Simulation summary

hybrid DFT (HSE06) predicts that N(O) in α-stannous oxide has a nearest-neighbor N-Sn distance (charge state -1) of 2.15 Å and a distance of the N atom from the lattice site, charge -1 of 0.01 Å.